Ge₂SbO₆ [C2/c] by DFT-r2SCAN → L* value 37, a* coordinate in CIELAB color space -2, b* (CIELAB color) -10, metric chroma C*_ab 10
La₂PTe [R3̄m] by r²SCAN+rVV10 → L* value 58, a* coordinate in CIELAB color space -8, b* (CIELAB color) -3, metric chroma C*_ab 8
BaPd₂InGa [P4/nmm] by DFT-r2SCAN → L* value 84, a* coordinate in CIELAB color space -1, b* (CIELAB color) 17, metric chroma C*_ab 17
Ca6PtAu [Amm2] by DFT-r2SCAN → L* value 85, a* coordinate in CIELAB color space -2, b* (CIELAB color) 9, metric chroma C*_ab 10
LaNiPdAl [P6₃mc] by DFT-r2SCAN → L* value 79, a* coordinate in CIELAB color space -5, b* (CIELAB color) 5, metric chroma C*_ab 7
Sr₂Rh₃PdAs₄ [P4̄m2] by DFT-r2SCAN → L* value 74, a* coordinate in CIELAB color space -2, b* (CIELAB color) 10, metric chroma C*_ab 11
SrZn3Sb3 [R-3] by r²SCAN+rVV10 → L* value 63, a* coordinate in CIELAB color space 0.00, b* (CIELAB color) -12, metric chroma C*_ab 12
Zr2MoB2 [P4/mbm] by DFT-r2SCAN → L* value 73, a* coordinate in CIELAB color space 2, b* (CIELAB color) -4, metric chroma C*_ab 5
NiRu3Al4 [Pmmm] by DFT-r2SCAN → L* value 72, a* coordinate in CIELAB color space 2, b* (CIELAB color) -2, metric chroma C*_ab 3
Mg₂ZrRh₂ [Cmmm] by DFT-r2SCAN → L* value 77, a* coordinate in CIELAB color space 2, b* (CIELAB color) 7, metric chroma C*_ab 7
copper diphosphide [C2/c] by DFT-r2SCAN → L* value 72, a* coordinate in CIELAB color space -2, b* (CIELAB color) -3, metric chroma C*_ab 3
Mg₈Ni₂Pt [C2/m] by DFT-r2SCAN → L* value 86, a* coordinate in CIELAB color space -3, b* (CIELAB color) -1, metric chroma C*_ab 3
ordered EuCd₀.₅Zn₀.₅ [P4/mmm] by DFT-r2SCAN → L* value 74, a* coordinate in CIELAB color space 4, b* (CIELAB color) -2, metric chroma C*_ab 5
V₄ZnAl [P4/mmm] by DFT-r2SCAN → L* value 79, a* coordinate in CIELAB color space 1, b* (CIELAB color) -2, metric chroma C*_ab 2
Mg5Pd4Zn4 [I4/m] by DFT-r2SCAN → L* value 87, a* coordinate in CIELAB color space 5, b* (CIELAB color) 2, metric chroma C*_ab 6
RuCu3Zn4 [P4/mmm] by DFT-r2SCAN → L* value 81, a* coordinate in CIELAB color space 0.00, b* (CIELAB color) 3, metric chroma C*_ab 3